Task: estimate the MACE-MPA-0 (machine-learned potential) result for V4InZnC2 (P-6m2).
Answer: elastic stiffness c44 77.79 GPa, Hill-averaged Poisson ratio 0.298, longitudinal wave speed c_L in a polycrystal 6.507 km s⁻¹, polycrystalline shear wave velocity 3.493 km s⁻¹ and Debye temperature (elastic) 495.9 K